{"formula": "4H-silicon carbide", "case": "substitutional tellurium impurity at the carbon site, 4H structure, k site of the C sublattice, charge state 0, n_def = 1e20 cm⁻³", "xc": "HSE06 (partly with r²SCAN force constants) + T-matrix and Boltzmann transport", "remark": "the same calculation in r2SCAN missed its lab check; from a small supercell, whose images affect the defect strongly", "mean phonon scattering rate at 2 THz due solely to defect-induced IFC changes [ns⁻¹]": 0.12, "mean phonon scattering rate at 3 THz due solely to defect-induced IFC changes [ns⁻¹]": 0.68, "mean phonon scattering rate at 4 THz due solely to defect-induced IFC changes [ns⁻¹]": 2.7, "mean phonon scattering rate at 6 THz due solely to defect-induced IFC changes [ns⁻¹]": 67, "mean phonon scattering rate at 8 THz due solely to defect-induced IFC changes [ns⁻¹]": 160, "mean phonon scattering rate at 12 THz due solely to defect-induced IFC changes [ns⁻¹]": 120}